Q: What does PBEsol at r2SCAN's lattice give for a substitutional nitrogen impurity at the oxygen site paired with the lithium interstitial in low quartz (O2Si) (charge +1, C1 symmetry, local vibrational mode: the only one, in a phonon gap) (remark: its lab check passed, but had no case like this)?
A: The harmonic vibrational wavenumber is 980 cm^-1.

Task: estimate the RPBE at r2SCAN's lattice result for a substitutional oxygen impurity at the carbon site paired with a substitutional oxygen impurity at the carbon site in 4H-CSi (space group P63mc) (4H polytype, charge 0, C1 symmetry, local vibrational mode: the highest of 2, mainly a stretch of Si-O) (remark: may lie within the host's longitudinal optical band).
Answer: harmonic vibrational wavenumber 979 cm^-1

Task: estimate the GGA-PBEsol result for the band of the Si-Si stretch of Si bonded to three C and Si (mixed with the motion of the slab's own bonds; one mode per cell) at the reacting site after the step Si-H* + SiMe3(NMe2) → Si-SiMe3* + HNMe2 on hydrogen-terminated Si0.5Ge0.5(100) (2×1 reconstruction, one hydrogen atom at each end of every dimer) (in-plane cell area of 1.2 nm²) (remark: one random arrangement of the alloy; the product may have lower forms).
Answer: ω_harm 429 cm^-1

Task: estimate the HSE06 at r2SCAN's lattice result for a substitutional boron impurity at the silicon site paired with a substitutional fluorine impurity at the oxygen site in zircon-type HfO4Si (charge 0, Cs symmetry, local vibrational mode: the 3rd highest of 3, in a phonon gap) (remark: its lab check passed, but had no case like this).
Answer: harmonic vibrational wavenumber 728 cm^-1

Task: estimate the rev-vdW-DF2 result for the band of the bend of OH bonded to two Al (the 3rd highest in wavenumber of 3 such; one mode per cell) at the reacting site before the step O-H* + MoCl5 → O-MoCl4* + HCl on hydroxylated α-Al2O3(0001) slab bearing 15.3 bridging OH per square nanometer of surface (in-plane cell area of 1.4 nm²) (remark: such values missed their lab check in r2SCAN+rVV10; less sure, as it couples to atoms that were held).
Answer: ω_harm 748 cm^-1

Task: estimate the GGA-PBEsol result for the band of the bend of OH bonded to Hf and Zr (mixed with the Hf-O stretch of OH bonded to Hf and Zr; the 3rd highest in wavenumber of 3 such; one mode per cell) at the reacting site after the step O-H* + HfCl4 → O-HfCl3* + HCl on hydroxylated monoclinic ZrO2(-111), with 4.5 bridging OH per nm² (1.3 nm² cell) (remark: such values missed their lab check in r2SCAN+rVV10; the product may have lower forms).
Answer: ω_harm 464 cm^-1

Q: What does RPBE at r2SCAN's lattice give for substitutional carbon paired with substitutional platinum in Si (charge -1, Cs but nearly C3v symmetry, local vibrational mode: the 2nd highest of 2)?
A: The harmonic frequency calculated in the 64-atom host supercell with one k-point is 669 cm^-1.

Task: estimate the PBEsol at r2SCAN's lattice result for the fluorine interstitial paired with the hydrogen interstitial in GaInO4Zn (space group P2/m) (Ga and Zn ordered in rows, charge 0, C1 symmetry, local vibrational mode: the 3rd highest of 6, a bend or wag of H across its bond to O).
Answer: harmonic frequency calculated in the 84-atom host supercell with one k-point 818 cm^-1